Computed values

1. CCCCC(ads) → CCC(ads) + C2(ads) on Ru(10-15): optB88-vdW//rev-vdW-DF2 (remark: the same calculation in rev-vdW-DF2 missed its lab check) energy barrier for the surface reaction from the adsorbed initial state 0.78 eV